Computed values

With r2SCAN meta-GGA, we obtain for LaGdO2 [R-3m, #166] a crystallographic density Dx of 8.55 g/cm^3, a ΔE vs. competing phases of 32 meV atom⁻¹, a cohesive energy (E_coh) of 6.47 eV atom⁻¹ and a D(EF) of 0.29 per eV per atom.
With r2SCAN meta-GGA, we obtain for cesium superoxide [C2/m, #12] (remark: the magnetic order is undecided) a maximum local moment m_max of 0.32 μ_B and a volume magnetization μ0M of 0.17 T.